Computed values

formula & symmetry & system & method & remark & electronic DOS in a window of about ±0.2 eV centered on the Fermi energy [states/eV per atom] \\
\hline
Ga2SbAs & P4mm & sheet, 2 layers & DFT-LDA & doubtful & 0.186 \\